CdHgZnSe3 (P1), neutral Zn vacancy (site 1 of 2), 24-atom cell, from the pure elements | PBEsol | defect formation enthalpy ΔH$_{f}$: 2.89 eV
C54-TiSi$_{2}$, point defect $\mathrm{Re_{Si}}$, substituted fraction x = 1/24 | HISS+SOC | electronic DOS in a window of about ±0.4 eV centered on the Fermi energy: 0.287 states/eV per atom
monoclinic Zr$_{5}$N$_{5}$O$_{2}$ (C2/m, no. 12), point defect $\mathrm{V_{N}}^{0}$ (5-fold site), 36-atom cell, chemical potentials of the pure elements | HSE06 (remark: doubtful: it includes the strain energy of another functional's geometry) | defect formation enthalpy ΔH$_{f}$: 3.32 eV
Hf2NbWC4 (P-1), manganese atom occupying a niobium lattice site, 1/4 substitution | BEEF-vdW (remark: doubtful: the run may have ended in a false, metastable or unconverged electronic or spin state) | electronic DOS in a window of about ±0.4 eV centered on the Fermi energy: 0.384 states/eV per atom | total spin magnetic moment of the cell: 0.000 Bohr magnetons | largest local spin magnetic moment μ$_{spin}$: 0.002 Bohr magnetons
rhombohedral Cu$_{3}$K$_{3}$As$_{2}$ (R-3m, no. 166), point defect $\mathrm{Cu_{As}}^{0}$, 32-atom cell, chemical potentials of the pure elements | HSE06 (remark: doubtful: it includes the strain energy of another functional's geometry) | defect formation enthalpy ΔH$_{f}$: 3.66 eV
VNi2Si3 (R3m), As substituting for Si (site 2 of 3), 1 in 12 | HSE06 | electronic DOS in a window of about ±0.4 eV centered on the Fermi energy: 0.285 states/eV per atom
monoclinic RuBa$_{2}$O$_{2}$Se$_{2}$ (C2/m, no. 12), point defect $\mathrm{As_{Se}}$, 25% As doping | B3PW91 | total spin magnetic moment of the cell: 3 Bohr magnetons | largest local spin magnetic moment μ$_{spin}$: 1.556 Bohr magnetons
orthorhombic ZnMnBaSe$_{3}$ (Cmcm, no. 63) | r²SCAN (remark: not the ground state) | largest local spin magnetic moment μ$_{spin}$: 4.601 Bohr magnetons
hexagonal Cr$_{3}$N (P6$_{3}$22, no. 182), (11-20) face, 9.2 Å thick film | r²SCAN | average nearest-neighbor distance ⟨d$_{NN}$⟩: 1.886 Å | distance between the top and bottom atomic planes of the slab: 8.120 Å | minimum interatomic distance: 1.829 Å
TiTaIr2 (P4/mmm), (110) surface, 8.2 Å film | HSE06 | calculated energy gap: 0.00 eV
hexagonal InCu$_{2}$Mg (P6$_{3}$/mmc, no. 194), point defect $\mathrm{V_{Cu}}^{0}$, supercell size: 32 atoms | r2SCAN+SOC | electronic DOS in a window of about ±0.4 eV centered on the Fermi energy: 0.305 states/eV per atom
orthorhombic ZrCaF$_{6}$ (Cmme, no. 67), point defect $\mathrm{Na_{Ca}}$, substituted fraction x = 1/4 | r²SCAN | total spin magnetic moment of the cell: 1 Bohr magnetons | largest local spin magnetic moment μ$_{spin}$: 0.154 Bohr magnetons
hexagonal SnMn$_{3}$, point defect $\mathrm{In_{Sn}}$, substituted fraction x = 1/6 | HSE06 (remark: doubtful: it includes the strain energy of another functional's geometry) | ΔE$_{sub}$: 1.70 eV
monoclinic ScSbSe$_{3}$ (Cm, no. 8) | rVV10 | cell volume per atom: 26.3 Å3/atom
rhombohedral Cs$_{3}$SbTe$_{3}$ (R3m, no. 160), point defect $\mathrm{Ge_{Sb}}$, substituted fraction x = 1/4 | LDA | total spin magnetic moment of the cell: 1 Bohr magnetons | largest local spin magnetic moment μ$_{spin}$: 0.324 Bohr magnetons
trigonal CdAt$_{2}$ (P-3m1, no. 164), two-dimensional (2D) nanosheet, number of layers: 1 | PBEsol (remark: doubtful: it includes the strain energy of another functional's geometry) | heat of formation: -0.57 eV per atom
Fe3H4O2F8 (C2/m), neutral O vacancy, 34-atom cell | r²SCAN (remark: not the ground state) | avg. 1NN radial relaxation around the defect (+ outward, − inward): -0.635 Å | largest displacement of a host atom: 0.670 Å
tetragonal PdRh$_{4}$Ti$_{5}$ (P4/mmm, no. 123), (101) face, 11.5 Å thick film | HSE06 | E$_{vac}$ − E$_{F}$: 3.69 eV
BaLaAu4, (11-20) film, about 7 Å thick (on the ordered crystal's own axes), with Pt for the outermost Au | HSE06 | calculated energy gap: 0.00 eV
orthorhombic IrWNb$_{6}$ (Amm2, no. 38), point defect $\mathrm{Sn_{Nb}}$ (site 2 of 4), 16.7% Sn doping | rev-vdW-DF2 | electronic DOS in a window of about ±0.4 eV centered on the Fermi energy: 0.776 states/eV per atom
tetragonal ordered In$_{0.4}$Ga$_{0.6}$N (I-4m2, no. 119), point defect $\mathrm{Cu_{i}}^{0}$, 50-atom cell, chemical potentials of the pure elements | r2SCAN+D3(BJ) | defect formation enthalpy ΔH$_{f}$: 3.89 eV
monoclinic Al$_{3}$Sc$_{2}$SiGe (Cm, no. 8) | r2SCAN+SOC | electronic DOS in a window of about ±0.4 eV centered on the Fermi energy: 0.290 states/eV per atom
rhombohedral La$_{2}$O$_{3}$ (R-3c, no. 167) | MACE-MPA-0 (machine-learned potential) | heat of formation: -3.56 eV per atom; vs experiment: La2O3 (P-3m1): formation enthalpy -430.5 kcal/mol (298 K)
tetragonal Al$_{2}$BaS$_{4}$ (I422, no. 97) | MACE-MPA-0 (machine-learned potential) (remark: without LO-TO splitting) | highest optical phonon frequency at Γ: 490 cm^-1
rhombohedral Ti$_{2}$NAs (R3m, no. 160), (11-20) face, 9.4 Å thick film | LDA | E$_{vac}$ − E$_{F}$: 4.26 eV
DyCuAl (P-62m), (10-10) surface, 6.0 Å film | PET-OMat-S (machine-learned potential) | specific surface energy: 1.29 J m⁻²
monoclinic Sn$_{2}$HfS$_{4}$Se$_{2}$ (C2/m, no. 12), two-dimensional (2D) nanosheet, 3L | LDA (remark: doubtful: the gap is so narrow that the bands may be inverted) | hole effective mass m$_{h}$* harmonically averaged over directions: 0.201 m_e
triclinic BaH$_{2}$SiP$_{4}$O$_{14}$ (P-1, no. 2), point defect $\mathrm{N_{O}}$ (site 5 of 7), 7.14% N doping | r²SCAN (remark: doubtful: the result may have an error that comes from the set-up or the analysis) | largest local spin magnetic moment μ$_{spin}$: 0.298 Bohr magnetons
Y2Fe3Si (P63/mmc), (10-10) surface, 4.4 Å film | r²SCAN | specific surface energy: 1.30 J m⁻²
tetragonal TaY$_{4}$N$_{5}$ (I4, no. 79) | HSE06 | calculated energy gap: 0.00 eV
orthorhombic RhZrP (Pnma, no. 62) | PBEsol | electronic DOS in a window of about ±0.4 eV centered on the Fermi energy: 0.278 states/eV per atom
monoclinic ordered CuAlS$_{1.5}$Se$_{0.5}$ (C2, no. 5), point defect $\mathrm{Zn_{Al}}$, substituted fraction x = 1/8 | LDA | calculated maximum gap around the Fermi energy: 1.480 eV | calculated energy gap between occupied and unoccupied states: 0.000 eV